| Formula | Space group | Case | Functional | Density of states within about 0.2 eV of the Fermi energy [states/eV per atom] | Elastic strain energy [meV atom⁻¹] | σ_shear [GPa] |
|---|---|---|---|---|---|---|
| ZrRu3C | Pm-3m, cubic | +4.5% shear strain between [001] and [110] | optB88-vdW | 0.330 | 11.55 | 5.948 |